[DFT (LDA)] Zn₃Pt₂Pd₂Sc₂ (Cm, no. 8) (remark: doubtful: it includes the strain energy of another functional's geometry): ΔEf = -0.80 eV per atom
[DFT-PBEsol] LaY5Bi6 (C2/m), (010) surface, 20.0 Å film: WF = 3.93 eV
[DFT-HSE06] Ir3Co4 (P-1), (010) surface, 10.4 Å film (remark: doubtful: it includes the strain energy of another functional's geometry): E_surf = 1.66 J/m2
[DFT-r2SCAN] Sc4IrCu2Al (R-3m), (10-10) surface, 4.0 Å film: E_surf = 1.61 J/m2
[DFT-HSE06] (010)-oriented ordered Sc₀.₇₅Ga₀.₂₅N surface (C2/m, no. 12), slab thickness = 7.8 Å: CBM depth below vacuum = 2.31 eV
[BEEF-vdW] In6GaSn2 (C2/m), (100) surface, 6.2 Å film (remark: doubtful): average DOS within approximately ±0.2 eV of the Fermi level = 0.412 states/eV per atom
[DFT-HSE06] Ag4Cu, (001) film, about 9 Å thick ({111} on the underlying cubic axes): WF = 4.41 eV
[DFT-r2SCAN] (101)-oriented Co₂Fe₆N surface (I4/mmm, no. 139), slab thickness = 16.5 Å: E_surf = 2.43 J/m2